Computed values

Task: estimate the PET-MAD-S 1.6 (machine-learned potential) result for In3NSb2 (I-4m2).
Answer: volume per atom 27 Å³ per atom

Q: What does r²SCAN+rVV10 give for rucklidgeite (Bi2PbTe4) (R-3m) (remark: without LO-TO splitting)?
A: The highest phonon wavenumber at q = 0 (without LO–TO splitting) is 143 cm⁻¹.